| Compound | Symmetry | Method | G-modulus [GPa] | Elastic modulus [GPa] |
|---|---|---|---|---|
| pyrite-type manganese ditelluride | Pa-3, No. 205 | DFT (r2SCAN) | 27 | 67 |
| Mn7(PO4)6 | P-1 | r²SCAN+U | 33 | 86 |
| NaBa4B3N6 | Im-3m, No. 229 | DFT (r2SCAN) | 32 | 83 |
| AlSiTe3 | R-3, No. 148 | DFT (r2SCAN) | 14 | 35 |
| Re3Co intermetallic | P6_3/mmc, No. 194 | DFT (r2SCAN) | 178 | 457 |
| NaBaNb2O6 (sodium barium niobium oxide) | P4/mmm, No. 123 | DFT (r2SCAN) | 108 | 272 |
| Gd3Ni8Sn4 intermetallic | P6_3mc, No. 186 | DFT (r2SCAN) | 50 | 133 |
| Li7W5O16 (lithium tungsten oxide) | P1, No. 1 | r²SCAN+U+rVV10 | 57 | 143 |
| Ti2ZnN (titanium zinc nitride) | P6_3/mmc, No. 194 | DFT (PBEsol) | 99 | 244 |
| ZrFe6Ga6 intermetallic | Immm, No. 71 | DFT (r2SCAN) | 77 | 195 |
| antifluorite K2O | Fm-3m | DFT (r2SCAN) | 15 | 39 |
| Y3RuGe2 | Pnma | DFT (PBEsol) | 39 | 101 |
| Cr23C6 (chromium carbide) | Fm-3m, No. 225 | DFT (PBEsol) | 155 | 401 |
| Ca2CrNbO6 (calcium chromium niobium oxide) | P2_1/c, No. 14 | DFT (r2SCAN) | 104 | 262 |
| SrB4O7 | Pmn21 | DFT (r2SCAN) | 131 | 310 |
| MgAgBi intermetallic | F-43m, No. 216 | r²SCAN+rVV10 | 18 | 49 |